Computed values

[r2SCAN+rVV10] atomic Cl adsorbed on Ge(110), with one H on each top Ge atom, coverage 0.74 per nm² (remark: a bond of the surface opens): shortest adsorbate–surface Cl–Ge distance = 2.20 Å